Simulation summary

| Compound | Symmetry | System | Theory | Result |
|---|---|---|---|---|
| LaCaNS | R3m | 300 K | r2SCAN meta-GGA | phonon frequency below which 50% of the heat is carried 68 cm⁻¹; phonon frequency below which 90% of the heat is carried 163 cm⁻¹ |
| AlGaBaS4 | P4/nbm | - | r2SCAN+rVV10 | cell volume per atom 25 Å³/atom |
| Sr6TeSe5 | C2/m | - | r2SCAN and r2SCAN+rVV10 | static k value 10 |
| Al2CO (aluminium monoxycarbide) | Pna2_1 | 600 K | r2SCAN meta-GGA | third-order anharmonic force in classically sampled thermal configurations as a percent of the harmonic force 18; four-phonon percentage of the total scattering rate of heat-carrying phonons 10; Wigner coherence term as a percentage of total κL 6 |